DFT results

Sn4Se3S2 [#8]
functional: MACE-MPA-0 (machine-learned potential)
bulk modulus B0: 41 GPa

AlW2NbN4 [#156]
functional: PET-OMat-S (machine-learned potential)
remark: doubtful: the cell is unstable against strain in DFT
bulk modulus B0: 237 GPa

Ga4AlAsSb4 [R3m]
functional: PET-MAD-S 1.6 (machine-learned potential)
bulk modulus B0: 52 GPa

CuNiCo4 [#156]
functional: EAM (force field)
bulk modulus B0: 168 GPa

Sc4HfTiO10 [Amm2]
functional: SevenNet-l3i5+D3(BJ) (machine-learned potential)
bulk modulus B0: 166 GPa

Mg2ZnCd2HgTe6 [Cm]
functional: PET-OMat-S+D3(BJ) (machine-learned potential)
bulk modulus B0: 40 GPa

Ga2YLa [#123]
functional: PBEsol
bulk modulus B0: 65 GPa

Ba2Sr3Ca [Amm2]
functional: PBEsol
bulk modulus B0: 11 GPa